DFT results

Calculations on the reaction Si-H + HCl → Si-Cl + H2 of one molecule with one Si-H bond in Si52N56H16 model of Si-rich a-SiN:H with 13% hydrogen content (at one 1.49 Å bond picked as typical, with the attacked Si bonded to 1 H, 1 N and 2 Si, and the leaving H to 1 Si, with the molecule beside it, before it reacts) with r2SCAN+rVV10 (remark: the glass is a bond-switching model) yield a net charge on the attacked Si by Bader partitioning of 1.50 e, a partial charge (Bader) on the leaving H of -0.65 e, a Bader effective charge of the Cl atom originating from the molecule of -0.39 e and a net Bader charge on the transferring H of 0.36 e.